DFT results

When the (10-10) surface of Pt3SeTe5 (P31m) (12.1 Å film) is calculated with r2SCAN, the electron work function is 4.9 eV.
When a (010) slab of W4Ni3 (No. 8) (film thickness 4.0 Å) is calculated with HSE06 (remark: doubtful: the cell's symmetry or starting geometry may have kept it from a lower structure), the electron work function is 4.4 eV.
We ran PBEsol on a (001) slab of AgFeO2 (silver ferrite) (No. 15) (film thickness 9.9 Å) and found that its electron work function is 4.4 eV.
We ran PBEsol on a (110) slab of Ta2VW3 (No. 123) (film thickness 8.9 Å) and found that its electron work function is 4.8 eV.
We ran PBEsol on a (0001) slab of MnFe2Ni2 (No. 166) (film thickness 8.0 Å) and found that its electron work function is 4.7 eV.
When a (110) slab of Ca3Mg2Ga4 (No. 12) (film thickness 12.4 Å) is calculated with PBEsol, the electron work function is 3.3 eV.
When a (100) slab of MoIrAl (No. 74) (film thickness 13.7 Å) is calculated with optB86b-vdW, the electron work function is 5.1 eV.
We ran optB86b-vdW on an ultrathin sheet of GeTiTe3 (remark: doubtful) and found that its electron work function is 4.7 eV.
We ran PBEsol+D3(BJ) on the (100) surface of AuSnBi2 (Pmmn) (3.9 Å film) and found that its electron work function is 4.2 eV.
When a (010) slab of CN (thickness ~11 Å, Ge replacing the outermost C atoms) is calculated with HSE06 (remark: doubtful: this k-mesh is coarse for a metal), the electron work function is 4.9 eV.
We ran r2SCAN on a (110) slab of Ca3Ag2Zn (No. 123) (film thickness 5.1 Å) and found that its electron work function is 2.8 eV.
We ran HSE06 on a (100) slab of Ti2RuSi2 (slab thickness of about 9 Å, surface indexed in the ordered cell) and found that its electron work function is 4.4 eV.